DFT results

According to r2SCAN meta-GGA, tetragonal MnNi2Al3 (space group P4/mmm) has a bulk elastic modulus of 131 GPa. According to r2SCAN+rVV10, orthorhombic SrDyAuSe3 (space group Pnma) (remark: 4f moments left out) has a net magnetic moment μ of 0.00 μ_B/atom.